amorphous MoO3 with 4.1 OH per nm² (a model of molybdenum's native oxide) versus amorphous SiO2 with 4.1 OH per nm², initial uptake of HfCl4 after the inhibitor butylphosphonic acid (100 Pa; a layer with a one-molecule gap in each cell wherever it stays), precursor at 10 Pa
functional: transition-state theory on rev-vdW-DF2//r2SCAN+rVV10 (no better than guessing on published processes)
remark: this method missed its lab check on sticking probabilities; first steps on ideal surfaces, not a film's selectivity; one patch of a glass that a learned potential made; the slab has a lower form; this approach missed its lab check on selectivity; uptake on SiO2 may be too high; uptake on oxidised Mo is rough
base-10 logarithm of the oxidized-Mo-to-SiO2 uptake rate ratio at 150 °C: 0.0
base-10 logarithm of the oxidized-Mo-to-SiO2 uptake rate ratio at 250 °C: -0.1
base-10 logarithm of the oxidized-Mo-to-SiO2 uptake rate ratio at 350 °C: -0.4